copper bromide (CuBr) (No. 194) was studied in GFN1-xTB (tight binding), where its calculated minimum direct band gap equals 1.003 eV. Measurements on CuBr (F-43m) find a band gap of 3.0 eV.
scandium gallium aluminum nitride (ScGaAlN3) (No. 156) was studied in GW (G0W0@LDA), where its calculated minimum direct band gap equals 3.745 eV.